Calculated properties

Calculations on an O atom (neighbours Ga at 1.82 Å (which has 4 O), Ga at 1.86 Å (4 O), Ga at 2.03 Å (4 O); 2.49 Å from the defect) at an O vacancy holding two H (charge 0; as two H on metals; the missing O was bonded to 1 In, 2 Ga and 1 Zn; nearest metals Ga at 2.0 Å, Ga at 2.2 Å, In at 2.3 Å, Zn at 2.8 Å and Ga at 3.4 Å) in amorphous In-Ga-Zn oxide (In:Ga:Zn = 2:3:1) with r2SCAN meta-GGA (remark: such values missed their lab check; a learned potential made the glass; the sign means little, as η is near 1) yield a quadrupole coupling C_Q of ¹⁷O of 5.72 MHz and a field-gradient asymmetry η of 0.90. Calculations on an O atom (bonded to 2 In and 2 Zn; 3.44 Å from the defect) at interstitial H (charge +1; as a hydroxyl; nearest metals Zn at 2.3 Å, Zn at 2.5 Å, In at 2.8 Å, In at 2.8 Å and In at 3.0 Å) in a-In-Zn-O (cation ratio In:Zn = 1:3) with LAK on r2SCAN geometries (remark: such values missed their lab check; a learned potential made the glass; includes a lasting rearrangement of the glass; the sign means little, as η is near 1) yield a quadrupole coupling C_Q of ¹⁷O of 1.41 MHz. With LAK on r2SCAN geometries, we obtain for an O atom (bonded to 2 Ga and 1 Zn; 2.72 Å from the defect) at an O vacancy holding two H (charge 0; as two H on metals; the missing O was bonded to 2 Ga and 1 Zn; nearest metals Ga at 1.7 Å, Ga at 2.0 Å, Zn at 2.4 Å, Zn at 3.0 Å and Zn at 3.3 Å) in a-Ga-Zn-O (cation ratio Ga:Zn = 1:1) (remark: such values missed their lab check; a learned potential made the glass) a quadrupole coupling C_Q of ¹⁷O of 4.12 MHz. Calculations on an O atom (bonded to 2 Ga and 1 Zn; 3.72 Å from the defect) at an O vacancy (charge +2; the missing O was bonded to 3 Ga; nearest metals Ga at 1.8 Å, Ga at 2.4 Å, Ga at 2.6 Å, Ga at 2.9 Å and Ga at 3.3 Å) in a-Ga-Zn-O (cation ratio Ga:Zn = 5:1) with LAK on r2SCAN geometries (remark: such values missed their lab check; a learned potential made the glass; includes a lasting rearrangement of the glass) yield a quadrupole coupling C_Q of ¹⁷O of 4.86 MHz. Calculations on an O atom (bonded to 1 In and 2 Ga; 2.76 Å from the defect) at an O vacancy holding one H (charge +1; as H on metal; the missing O was bonded to 2 In and 2 Ga; nearest metals Ga at 1.8 Å, In at 2.2 Å, Ga at 2.3 Å, In at 2.4 Å and Ga at 3.4 Å) in a-In-Ga-O (cation ratio In:Ga = 2:1) with r2SCAN meta-GGA (remark: such values missed their lab check; a learned potential made the glass; the structure isn't a minimum in HSE06) yield a quadrupole coupling C_Q of ¹⁷O of 6.25 MHz and a field-gradient asymmetry η of 0.53. Calculations on an O atom (bonded to 3 In and 1 Ga; to 4 In without the defect; 2.38 Å from the defect) at an O vacancy (charge 0; the missing O was bonded to 2 Ga and 1 Zn; nearest metals Ga at 1.5 Å, Ga at 1.7 Å, Zn at 2.1 Å, Ga at 3.2 Å and In at 3.5 Å) in non-crystalline In–Ga–Zn oxide with [In]:[Ga]:[Zn] = 10:1:1 with HSE06 on r2SCAN geometries (remark: such values missed their lab check; a learned potential made the glass; it may ionize in a larger cell) yield a quadrupole coupling C_Q of ¹⁷O of -2.49 MHz. With HSE06 on r2SCAN geometries, we obtain for an O atom (bonded to 2 In and 1 Zn at 1.89 to 2.16 Å) in a-In-Zn-O (cation ratio In:Zn = 2:1) (defect-free, melt-quenched sample 4) (remark: such values missed their lab check; a learned potential made the glass) a quadrupole coupling C_Q of ¹⁷O of 3.60 MHz. With r2SCAN meta-GGA, we obtain for an O atom (bonded to 3 In and 1 Zn; 3.69 Å from the defect) at interstitial H (charge -1; as a hydroxyl; nearest metals Zn at 2.2 Å, Zn at 2.5 Å, Zn at 2.6 Å, In at 2.8 Å and In at 2.9 Å) in a-In-Zn-O (cation ratio In:Zn = 1:2) (remark: such values missed their lab check; a learned potential made the glass; it may ionize in a larger cell; metals trap two of the electrons, and in HSE06 such forms are almost never as stable as charge +1) a quadrupole coupling C_Q of ¹⁷O of 3.58 MHz and a field-gradient asymmetry η of 0.50. With LAK on r2SCAN geometries, we obtain for an O atom (bonded to 2 In and 1 Zn; 3.59 Å from the defect) at an O vacancy (charge 0; the missing O was bonded to 1 In and 3 Zn; nearest metals In at 1.8 Å, Zn at 1.9 Å, Zn at 2.1 Å, Zn at 2.7 Å and Zn at 3.7 Å) in non-crystalline In–Ga–Zn oxide with [In]:[Ga]:[Zn] = 5:1:6 (remark: such values missed their lab check; a learned potential made the glass) a quadrupole coupling C_Q of ¹⁷O of 3.06 MHz. Calculations on an O atom (bonded to 3 In and 1 Zn at 1.99 to 2.37 Å) (the lower in coupling of 2 such) in a-In-Zn-O (cation ratio In:Zn = 5:1) (defect-free, melt-quenched sample 6) with HSE06 on r2SCAN geometries (remark: such values missed their lab check; a learned potential made the glass) yield a quadrupole coupling C_Q of ¹⁷O of -2.75 MHz. With r2SCAN meta-GGA, we obtain for an O atom (bonded to 2 In and 1 Zn; 2.66 Å from the defect) at an O vacancy (charge 0; the missing O was bonded to 4 In; nearest metals In at 1.8 Å, In at 2.1 Å, In at 2.2 Å, In at 2.8 Å and In at 3.5 Å) in non-crystalline In–Ga–Zn oxide with [In]:[Ga]:[Zn] = 4:1:1 (remark: such values missed their lab check; a learned potential made the glass; includes a lasting rearrangement of the glass) a quadrupole coupling C_Q of ¹⁷O of -2.70 MHz and a field-gradient asymmetry η of 0.76. With HSE06 on r2SCAN geometries, we obtain for an O atom (bonded to 3 Ga; 3.37 Å from the defect) at interstitial H (charge +1; as a hydroxyl; nearest metals Ga at 2.3 Å, Ga at 2.5 Å, Ga at 2.5 Å, Ga at 2.7 Å and Ga at 3.2 Å) in a-In-Ga-O (cation ratio In:Ga = 1:5) (remark: such values missed their lab check; a learned potential made the glass) a quadrupole coupling C_Q of ¹⁷O of 5.43 MHz. Calculations on an O atom (bonded to 4 Zn; 2.65 Å from the defect) at interstitial H (charge +1; as a hydroxyl; nearest metals Zn at 2.4 Å, Zn at 2.5 Å, Zn at 2.5 Å, Zn at 2.6 Å and Zn at 2.8 Å) in a-Ga-Zn-O (cation ratio Ga:Zn = 1:5) with HSE06 on r2SCAN geometries (remark: such values missed their lab check; a learned potential made the glass; includes a lasting rearrangement of the glass; the sign means little, as η is near 1) yield a quadrupole coupling C_Q of ¹⁷O of 1.87 MHz. With HSE06 on r2SCAN geometries, we obtain for an O atom (bonded to 1 In, 1 Ga and 1 Zn; 3.85 Å from the defect) at interstitial H (charge -1; as a hydroxyl; nearest metals Ga at 2.3 Å, Zn at 2.4 Å, In at 3.0 Å, Ga at 3.1 Å and In at 3.1 Å) in non-crystalline In–Ga–Zn oxide with [In]:[Ga]:[Zn] = 1:1:2 (remark: such values missed their lab check; a learned potential made the glass; it may ionize in a larger cell; metals trap two of the electrons, and in HSE06 such forms are almost never as stable as charge +1) a quadrupole coupling C_Q of ¹⁷O of 4.05 MHz. With LAK on r2SCAN geometries, we obtain for an O atom (bonded to 2 In and 2 Zn; 2.67 Å from the defect) at an O vacancy holding two H (charge 0; as two H on metals; the missing O was bonded to 4 In; nearest metals In at 2.2 Å, In at 2.3 Å, In at 2.4 Å, In at 2.8 Å and Zn at 3.0 Å) in non-crystalline In–Ga–Zn oxide with [In]:[Ga]:[Zn] = 2:1:3 (remark: such values missed their lab check; a learned potential made the glass) a quadrupole coupling C_Q of ¹⁷O of -1.48 MHz. Calculations on an O atom (bonded to 1 In and 2 Ga at 1.84 to 2.13 Å) in a-In-Ga-O (cation ratio In:Ga = 1:2) (defect-free, melt-quenched sample 6) with r2SCAN meta-GGA (remark: such values missed their lab check; a learned potential made the glass) yield a quadrupole coupling C_Q of ¹⁷O of 5.19 MHz and a field-gradient asymmetry η of 0.31. Calculations on an O atom (bonded to 3 In and 1 Ga; 3.41 Å from the defect) at interstitial H (charge -1; as H on metal; nearest metals Ga at 1.7 Å, In at 1.9 Å, In at 2.3 Å, Zn at 3.2 Å and Ga at 3.5 Å) in non-crystalline In–Ga–Zn oxide with [In]:[Ga]:[Zn] = 3:1:2 with HSE06 on r2SCAN geometries (remark: such values missed their lab check; a learned potential made the glass; usually not the lowest form at this charge; the sign means little, as η is near 1) yield a quadrupole coupling C_Q of ¹⁷O of -2.87 MHz. Calculations on an O atom (bonded to 1 In and 3 Zn; 3.34 Å from the defect) at interstitial H (charge -1; as a hydroxyl; nearest metals Ga at 2.5 Å, Zn at 2.7 Å, Ga at 2.8 Å, Zn at 2.9 Å and In at 2.9 Å) in non-crystalline In–Ga–Zn oxide with [In]:[Ga]:[Zn] = 1:3:6 with LAK on r2SCAN geometries (remark: such values missed their lab check; a learned potential made the glass; metals trap two of the electrons, and in HSE06 such forms are almost never as stable as charge +1; includes a lasting rearrangement of the glass) yield a quadrupole coupling C_Q of ¹⁷O of -2.11 MHz. Calculations on an O atom (bonded to 1 Ga and 2 Zn; 2.96 Å from the defect) at an O vacancy holding one H (charge -1; as H on metal; the missing O was bonded to 1 Ga and 3 Zn; nearest metals Zn at 1.8 Å, Zn at 1.9 Å, Zn at 1.9 Å, Ga at 2.3 Å and Zn at 3.2 Å) in amorphous Ga-Zn oxide (Ga:Zn = 1:2) with r2SCAN meta-GGA (remark: such values missed their lab check; a learned potential made the glass; metals trap two of the electrons, and in HSE06 such forms are almost never as stable as charge +1) yield a quadrupole coupling C_Q of ¹⁷O of 5.02 MHz and a field-gradient asymmetry η of 0.44. Calculations on an O atom (bonded to 2 Ga and 1 Zn; 2.61 Å from the defect) at interstitial H (charge -1; as H on metal; nearest metals Ga at 1.6 Å, Zn at 2.1 Å, Ga at 2.3 Å, Ga at 2.9 Å and Ga at 3.1 Å) in a-Ga-Zn-O (cation ratio Ga:Zn = 2:1) with LAK on r2SCAN geometries (remark: such values missed their lab check; a learned potential made the glass; usually not the lowest form at this charge; includes a lasting rearrangement of the glass) yield a quadrupole coupling C_Q of ¹⁷O of 2.79 MHz. With r2SCAN meta-GGA, we obtain for an O atom (bonded to 1 In and 2 Ga; 3.36 Å from the defect) at an O vacancy with one H 3.8 Å away (charge -1; as H on metal; the missing O was bonded to 3 Ga; the metals nearest to the vacant site are Ga at 1.4 Å, In at 2.1 Å, Zn at 2.4 Å, Ga at 3.3 Å and Ga at 3.4 Å) in non-crystalline In–Ga–Zn oxide with [In]:[Ga]:[Zn] = 1:3:2 (remark: such values missed their lab check; a learned potential made the glass; metals trap two of the electrons, and in HSE06 such forms are almost never as stable as charge +1) a quadrupole coupling C_Q of ¹⁷O of 5.53 MHz and a field-gradient asymmetry η of 0.21. Calculations on an O atom (neighbours Ga at 1.86 Å (which has 4 O), Zn at 1.96 Å (4 O), Ga at 2.02 Å (5 O), In at 2.46 Å (5 O); 2.75 Å from the defect) at an O vacancy holding one H (charge -1; as H on metal; the missing O was bonded to 1 In and 2 Ga; nearest metals Ga at 1.9 Å, In at 2.0 Å, Ga at 2.5 Å, Zn at 2.7 Å and In at 3.1 Å) in non-crystalline In–Ga–Zn oxide with [In]:[Ga]:[Zn] = 1:2:1 with HSE06 on r2SCAN geometries (remark: such values missed their lab check; a learned potential made the glass; metals trap two of the electrons, and in HSE06 such forms are almost never as stable as charge +1; includes a lasting rearrangement of the glass) yield a quadrupole coupling C_Q of ¹⁷O of 2.55 MHz and a field-gradient asymmetry η of 0.68. Calculations on an O atom (bonded to 4 In; 3.38 Å from the defect) at interstitial H (charge +1; as a hydroxyl; nearest metals In at 2.7 Å, In at 2.7 Å, In at 2.7 Å, In at 3.2 Å and In at 3.8 Å) in amorphous In2O3 with HSE06 on r2SCAN geometries (remark: such values missed their lab check; a learned potential made the glass; the structure isn't a minimum in HSE06) yield a quadrupole coupling C_Q of ¹⁷O of -1.86 MHz. With LAK on r2SCAN geometries, we obtain for an O atom (of a hydroxyl; neighbours In at 2.16 Å (which has 6 O), In at 2.24 Å (4 O); H at 0.973 Å; 0.97 Å from the defect) at interstitial H (charge -1; as a hydroxyl; nearest metals In at 2.5 Å, Ga at 2.7 Å, In at 2.8 Å, In at 2.8 Å and In at 3.1 Å) in amorphous In-Ga oxide (In:Ga = 3:1) (remark: such values missed their lab check; a learned potential made the glass; metals trap two of the electrons, and in HSE06 such forms are almost never as stable as charge +1) a quadrupole coupling C_Q of ¹⁷O of -6.91 MHz and a field-gradient asymmetry η of 0.37.